* rhombohedral ordered Cd0.5Zn0.5Se0.5Te0.5 in R3m, using the HgZnSeTe cell parameters: DFT-PBE average nearest-neighbour interatomic distance 2.648 Å, mean Cd-site bond distance (CN = 4) 2.767 Å
* NaCl-type NaH: DFT-PBE average electronic part of the relative permittivity 3.131